{"compound": "Au on BO2-ended BaZrO3 at −1% strain, with Ca in its skin, Pt first", "method": "PBEsol", "electron barrier [eV]": 1.61}